| formula | space group | theory | remark | energy of mixing from Sr3FeSn2O9 and Ba3FeSn2O9 in the P-3m1 structure [meV/atom] |
|---|---|---|---|---|
| BaSr2FeSn2O9 | P-3m1, trigonal | PBEsol | doubtful: the cell and its end members may not have kept one structure | 0.988 |